{"formula": "AlN", "case": "C_N-O_N pair, charge -1, spin 1/2, about Cs symmetry, nucleus: Al with 4 N at 1.86 to 1.91 Å, 3.11 Å from the atom with the most spin, mean of 2 alike", "xc": "DD-PBE0 on HSE06 geometries", "remark": "this charge is never the stable one", "quadrupole coupling constant C_Q(²⁷Al) [MHz]": -3.37, "N↑ − N↓ in the atom's Voronoi cell [electrons]": 0.011}
{"formula": "sapphire (Al2O3)", "case": "Cl_O-Zr_Al pair, charge +1, spin 1/2, about C1 symmetry, nucleus: Al with 6 O at 1.80 to 1.99 Å, 3.18 Å from the atom with the most spin", "xc": "HSE06 hybrid DFT", "quadrupole coupling constant C_Q(²⁷Al) [MHz]": -4.23, "nuclear quadrupole coupling asymmetry η": 0.67, "N↑ − N↓ in the atom's Voronoi cell [electrons]": 0.006, "PAW-sphere s spin population of the atom [electrons]": 0.002, "local p-channel spin population (PAW-sphere projection) [electrons]": 0.001, "d contribution to the site's PAW-sphere spin magnetisation [electrons]": 0.002}